Task: estimate the DD-RSH-CAM with spin-orbit coupling result for the magnesium cadmium oxide MgCdO$_{2}$ in P3m1.
Answer: calculated difference between the lowest direct and fundamental band gaps (E$_{dir}$ − E$_{g}$) in DD-RSH-CAM 0.00 eV

Task: estimate the r²SCAN result for the Y-Cu-Sn compound YCu$_{5}$Sn in Pnma.
Answer: calculated band gap 0.00 eV